Simulation summary

According to PET-MAD-S 1.6+D3(BJ) (machine-learned potential), C9H5N [P-1] (remark: without LO-TO splitting) has a highest-frequency Γ mode without LO–TO splitting of 3200 cm⁻¹.
At the PET-OMat-S (machine-learned potential) level, Cr4TiC5 [R-3m] (remark: without LO-TO splitting) shows a highest-frequency Γ mode without LO–TO splitting of 702 cm⁻¹.
According to r2SCAN, CaTiPt6 [P4/mmm] has a cell length a of 3.996 Å, a unit-cell parameter c of 7.983 Å, a mass density of 16.39 g/cc and a mean nearest-neighbor separation of 2.757 Å.
At the r2SCAN level, YPd5Te [P4/mmm] shows a cell length a of 4.181 Å, a unit-cell parameter c of 7.353 Å, a mass density of 9.672 g/cc and a mean nearest-neighbor separation of 2.740 Å.